Computed values

a-In–Ga–Zn–O with cation ratio In:Ga:Zn = 10:1:1, In atom (bonded to 6 O; 2.65 Å from the defect) at interstitial H (charge -1; as a hydroxyl; nearest metals In at 2.4 Å, In at 2.5 Å, In at 2.6 Å, In at 2.9 Å and In at 3.1 Å); r²SCAN (remark: not checked against measurements; a learned potential made the glass; it may ionize in a larger cell; metals trap two of the electrons, and in HSE06 such forms are almost never as stable as charge +1; without the cell's charged background, about 0.2 eV higher per unit of positive charge; with the core hole its sign may differ); initial-state In 1s binding-energy shift (relative to its element's mean in the defect-free film): 0.02 eV; initial-state In 1s binding-energy shift (relative to the same atom without the defect): 0.29 eV
amorphous In-Zn oxide (In:Zn = 1:2), In atom (with a share of the trapped electrons; neighbours O at 2.22, 2.22, 2.35 and 2.43 Å; nearest metal Zn at 2.69 Å; 1.93 Å from the defect) at an O vacancy holding one H (charge -1; as H on metal; the missing O was bonded to 1 In and 3 Zn; nearest metals In at 1.9 Å, Zn at 1.9 Å, Zn at 2.3 Å, Zn at 2.4 Å and Zn at 3.6 Å); r²SCAN (remark: not checked against measurements; a learned potential made the glass; it may ionize in a larger cell; metals trap two of the electrons, and in HSE06 such forms are almost never as stable as charge +1; without the cell's charged background, about 0.2 eV higher per unit of positive charge; with the core hole its sign may differ); initial-state In 1s binding-energy shift (relative to its element's mean in the defect-free film): 0.16 eV; initial-state In 1s binding-energy shift (relative to the same atom without the defect): 0.07 eV
amorphous In-Ga-Zn oxide (In:Ga:Zn = 3:1:1), In atom (bonded to 6 O; 3.71 Å from the defect) at an O vacancy (charge 0; the missing O was bonded to 2 In, 1 Ga and 1 Zn; nearest metals In at 1.4 Å, Ga at 1.7 Å, Zn at 2.5 Å, In at 2.5 Å and In at 3.7 Å); r²SCAN (remark: not checked against measurements; a learned potential made the glass; with the core hole its sign may differ); initial-state In 1s binding-energy shift (relative to its element's mean in the defect-free film): -0.03 eV; initial-state In 1s binding-energy shift (relative to the same atom without the defect): 0.04 eV
a-InGaZnO$_4$ cooled at a rate of 270 × 10¹² K/s, In atom (bonded to 6 O; 3.90 Å from the defect) at an O vacancy holding one H (charge -1; as H on metal; the missing O was bonded to 1 In, 1 Ga and 2 Zn; nearest metals Zn at 1.7 Å, Zn at 1.8 Å, Ga at 1.8 Å, In at 2.6 Å and Zn at 3.3 Å); r²SCAN (remark: not checked against measurements; a learned potential made the glass; it may ionize in a larger cell; metals trap two of the electrons, and in HSE06 such forms are almost never as stable as charge +1; without the cell's charged background, about 0.2 eV higher per unit of positive charge; with the core hole its sign may differ); initial-state In 1s binding-energy shift (relative to its element's mean in the defect-free film): 0.16 eV; initial-state In 1s binding-energy shift (relative to the same atom without the defect): 0.03 eV
amorphous In-Ga-Zn oxide (In:Ga:Zn = 4:1:1), In atom (bonded to 4 O; 3.79 Å from the defect) at an O vacancy (charge 0; the missing O was bonded to 2 In, 1 Ga and 1 Zn; nearest metals Ga at 1.3 Å, In at 2.0 Å, In at 2.4 Å, Zn at 2.5 Å and In at 3.5 Å); r²SCAN (remark: not checked against measurements; a learned potential made the glass; with the core hole its sign may differ); initial-state In 1s binding-energy shift (relative to its element's mean in the defect-free film): 0.18 eV; initial-state In 1s binding-energy shift (relative to the same atom without the defect): -0.06 eV
amorphous In-Zn oxide (In:Zn = 1:1), In atom (bonded to 6 O; to 5 O without the defect; 2.80 Å from the defect) at interstitial H (charge -1; as a hydroxyl; nearest metals Zn at 2.7 Å, In at 2.7 Å, In at 2.8 Å, Zn at 2.8 Å and In at 3.0 Å); r²SCAN (remark: not checked against measurements; a learned potential made the glass; it may ionize in a larger cell; metals trap two of the electrons, and in HSE06 such forms are almost never as stable as charge +1; includes a lasting rearrangement of the glass; without the cell's charged background, about 0.2 eV higher per unit of positive charge; with the core hole its sign may differ); initial-state In 1s binding-energy shift (relative to its element's mean in the defect-free film): -0.14 eV; initial-state In 1s binding-energy shift (relative to the same atom without the defect): 0.00 eV
a-In–Ga–Zn–O with cation ratio In:Ga:Zn = 5:1:6, In atom (bonded to 6 O; 3.76 Å from the defect) at an O vacancy holding one H (charge +1; as H on metal; the missing O was bonded to 1 In, 1 Ga and 1 Zn; nearest metals Ga at 1.8 Å, Zn at 2.0 Å, In at 2.5 Å, Zn at 3.3 Å and In at 3.8 Å); r²SCAN (remark: not checked against measurements; a learned potential made the glass; without the cell's charged background, about 0.2 eV higher per unit of positive charge; with the core hole its sign may differ); initial-state In 1s binding-energy shift (relative to its element's mean in the defect-free film): 0.01 eV; initial-state In 1s binding-energy shift (relative to the same atom without the defect): -0.05 eV
a-In–Ga–Zn–O with cation ratio In:Ga:Zn = 4:2:3, In atom (bonded to 6 O; 3.92 Å from the defect) at interstitial H (charge +1; as a hydroxyl; nearest metals In at 2.6 Å, In at 2.7 Å, Zn at 2.9 Å, In at 3.2 Å and In at 3.3 Å); r²SCAN (remark: not checked against measurements; a learned potential made the glass; without the cell's charged background, about 0.2 eV higher per unit of positive charge; with the core hole its sign may differ); initial-state In 1s binding-energy shift (relative to its element's mean in the defect-free film): -0.01 eV; initial-state In 1s binding-energy shift (relative to the same atom without the defect): -0.01 eV